Computed values

compound	space group	system	method	remark	result
A15 Mo$_3$Si	-	W$_{Si}$, 1 in 8	HSE06	-	density of states within about 0.4 eV of the Fermi energy 0.460 states/eV per atom
SiGe	P$\bar{6}$m2, hexagonal	neutral V$_{Ge}$ (site 2 of 3), 36-atom cell	LDA	doubtful: the moment doesn't fit the electron count, so bands are partly filled on this k-mesh	net spin magnetisation per cell 0.632 μ_B; largest atomic spin magnetic moment 0.233 μ_B
Si-I	-	Mo$_{Si}$, 1 in 54	LDA	doubtful	substitution energy 3.4 eV
NbMo$_3$Al$_2$C$_2$	P3m1, trigonal	neutral V$_{C}$ (next to 6 Mo), 32-atom cell, from the pure elements	revTPSS	doubtful: it includes the strain energy of another functional's geometry	energy of formation 0.4 eV
Ga$_5$AlAs$_5$Sb	Cm, monoclinic	P$_{Sb}$, 1 in 4	r²SCAN	-	lattice parameter along the a axis 6.998 Å; b 12.14 Å; c 7.001 Å; average of the 4 shortest interatomic distances from the doping site 2.400 Å; change in cell volume per atom -1.512 %
In$_4$NAs$_3$	Amm2, orthorhombic	Ge$_{As}$ (site 1 of 2), 1 in 12	PBEsol	-	density of states within about 0.4 eV of the Fermi energy 0.233 states/eV per atom
BaPdNiZn	R3m, rhombohedral	-	r²SCAN	-	density of states within about 0.4 eV of the Fermi energy 0.529 states/eV per atom
Cr$_4$SbSe$_8$	R$\bar{3}$m, rhombohedral	Te$_{Se}$ (3-fold site), 1 in 16	PBEsol	-	density of states within about 0.4 eV of the Fermi energy 0.421 states/eV per atom; spin polarization near the Fermi level 84.18 %; net spin magnetisation per cell 22.16 μ_B; largest atomic spin magnetic moment 3.068 μ_B
InGa$_5$As$_3$Sb$_3$	Pm, monoclinic	Cd$_{Ga}$ (site 5 of 5), 1 in 10	r²SCAN+rVV10	-	calculated E$_{LUMO}$ − E$_{HOMO}$ 0.000 eV
Ti$_2$HfNb$_2$C$_5$	R3m, rhombohedral	Ta$_{Nb}$ (site 2 of 2), 1 in 8	PBEsol	-	density of states within about 0.4 eV of the Fermi energy 0.275 states/eV per atom
NbMo$_8$	I4/mmm, tetragonal	(110) facet, 6.7 Å film	LDA	doubtful: it includes the strain energy of another functional's geometry	surface energy 3.5 J m⁻²
SrCa$_3$Pd$_4$P$_4$	Pmm2, orthorhombic	-	PBEsol	doubtful: the cell and its end members may not have kept one structure	alloy formation enthalpy from the Pmc21 parent compounds CaPdP and SrPdP 9.862 meV/atom
Ta$_2$Nb$_3$C$_4$	C2/m, monoclinic	neutral Nb$_{Ta}$, 27-atom cell, from the pure elements	PET-OMat-S (machine-learned potential)	-	energy of formation 0.1 eV
Y$_2$Sc$_2$Cu$_4$O$_4$Te$_3$Se	I4mm, tetragonal	-	HSE06	-	calculated energy band gap 1.5 eV
Ba$_2$GeAs$_2$	P2$_1$/c, monoclinic	-	mBEEF	doubtful: it includes the strain energy of another functional's geometry	E$_f$ -1.0 eV atom⁻¹
Sc$_2$Zr$_2$BiAs	I4mm, tetragonal	neutral V$_{Sc}$ (9-fold site), 30-atom cell	PBEsol	-	density of states within about 0.4 eV of the Fermi energy 0.807 states/eV per atom
Ba$_2$Ca$_2$Ag$_4$TeS$_3$F$_4$	I4mm, tetragonal	-	r²SCAN	-	E$_f$ -2.2 eV atom⁻¹
Sr3LaFe4O12	Im-3m	neutral N interstitial, 40-atom cell, from the pure elements	PBEsol	-	energy of formation 5.6 eV
Mg$_4$Co	C2/c, monoclinic	(001) facet, 3.9 Å film	r²SCAN	-	calculated energy band gap 0.0 eV
Ga$_5$PSb$_4$	Imm2, orthorhombic	(100) facet, 6.3 Å film	PBEsol	-	ionisation energy 4.8 eV
WB	C2/c	Cl substituting for B, 1 in 14	rev-vdW-DF2	-	density of states within about 0.4 eV of the Fermi energy 0.383 states/eV per atom
Sc$_6$Sn$_2$O	P$\bar{3}$m1, trigonal	-	HISS	-	density of states within about 0.2 eV of the Fermi energy 0.796 states/eV per atom
ScTi$_2$Ga$_4$	I4/mmm, tetragonal	-	PET-OMat-S (machine-learned potential)	-	E$_f$ -0.5 eV atom⁻¹
Cs$_4$HClBr$_2$	P2/m, monoclinic	Te$_{Br}$ (site 2 of 2), 1 in 8	HSE06	-	substitution energy 3.0 eV